First-principles data

According to r²SCAN, interstitial Ar in HfZrO4 (Cmmm) (remark: this charge state isn't settled) has a shortest Ar–O separation, defect charge -2 of 2.43 Å.